formula & symmetry & method & volume [Å³/atom] \\
\hline
Pu2C3-type diyttrium tricarbide & - & r2SCAN & 14 \\
Sc3C4 & Cmcm & r2SCAN & 12 \\
SrPb$_3$O & P4/nmm & r2SCAN & 26 \\
Hg3TaF6 & C2/m & r2SCAN+rVV10 & 16 \\
NaW$_2$SbO$_8$ & P1 & r2SCAN & 14 \\
BeB$_2$S$_4$ & I-4 & HSE06 & 14 \\
Pt$_2$ThSe$_4$ & I4$_1$/a & r2SCAN+D4 & 23 \\
Lu2MoO6 & C2/c & r2SCAN & 12 \\